| compound | space group | case | method | remark | result |
|---|---|---|---|---|---|
| TiSnSe4 | C2/m, #12 | - | rev-vdW-DF2 | - | bulk modulus B 35 GPa |
| O3-type sodium chromium disulfide(11-20) surface | - | 8.8 Å film | BLYP | - | IP 3.80 eV |
| Pb2Ge2S3Te3 | Cm | - | PBEsol | - | density of electronic states g(E) within roughly 0.4 eV on either side of the Fermi level 0.432 states/eV per atom |
| vacancy-ordered double perovskite cesium hexachlorostannate(111) surface | - | 6.2 Å film | PBE | - | EA 3.95 eV |
| PtPdSi2(010) surface | Pmc21, #26 | 18.0 Å film | PBEsol | - | work function Φ 4.83 eV |
| aluminum nitride (AlN) | - | neutral V_N defect in a sheet, 32-atom cell, N-rich | r²SCAN | doubtful: it includes the strain energy of another functional's geometry | formation energy E_f 5.33 eV |
| Pb2SnSe2Te(100) surface | Imm2, #44 | 6.5 Å film | PET-OMat-S (machine-learned potential) | - | surface formation energy 0.45 J m-2 |
| Ga3AlAs4 | P3m1 | neutral Al-on-Ga antisite (site 1 of 3), 32-atom cell | PBEsol | - | mean outward NN displacement Δr around the defect -0.006 Å; maximum atomic displacement in the host lattice 0.007 Å |
| β-AgMgSb(100) surface | P4/nmm, #129 | 4.5 Å film | PBE | - | IP 3.53 eV |
| Th2AsP | P4/mmm, #123 | - | PBEsol | - | cell volume per atom 22.5 Å^3/atom |
| orthorhombic MgSiN2 | Pna21 | (010) surface, 16.2 Å film | PBE | - | surface formation energy 1.93 J m-2 |
| HfTiSi4 | Amm2 | - | PBEsol | - | density of electronic states g(E) within roughly 0.4 eV on either side of the Fermi level 0.277 states/eV per atom |
| Ga2SeS | P-6m2, #187 | Sb_Se defect, 1 in 8 | PBE0 | - | theoretical E_gap (HOMO-LUMO) 0.000 eV |
| FeNiB2 | Pmn21, #31 | - | LDA | doubtful: it includes the strain energy of another functional's geometry | formation enthalpy -0.38 eV atom⁻¹ |
| Hf3Ti2SiC6 | P31m | - | LDA | doubtful: the cell and its end members may not have kept one structure | energy relative to the composition-weighted average of HfSiC2 and HfTiC2 in their P3m1 forms 42.86 meV/atom |
| MgHgSe2(11-20) surface | R3m, #160 | 4.3 Å film | r²SCAN | - | average nearest-neighbor distance 2.526 Å; slab thickness between the outermost nuclei 2.703 Å; shortest interatomic distance 2.498 Å |